DFT results

SnCs₂Cl₄IBr in I4mm was studied in r²SCAN, where its m_e* equals 0.49 m_0.
Within HSE, BiCaS₂Cl in C2/m is found to have a m_e* of 0.39 m_0.
Within GGA-PBEsol, ZnSrSeO₅ in C2/c is found to have a m_e* of 0.34 m_0.
Within mTASK, CdPtTaLi in F-43m is found to have a m_e* of 0.68 m_0.
FeLa₂NaO₆ in R-3 was studied in GGA-PBEsol, where its m_e* equals 1.39 m_0.
Cd₅Zn₂Te₇ in Imm2 was studied in OFR2, where its m_e* equals 0.09 m_0.
Au₂TeS₃ in Cc was studied in r²SCAN, where its m_e* equals 0.89 m_0.
Within BEEF-vdW, LiSbS₂ in Pnma is found to have a m_e* of 0.48 m_0.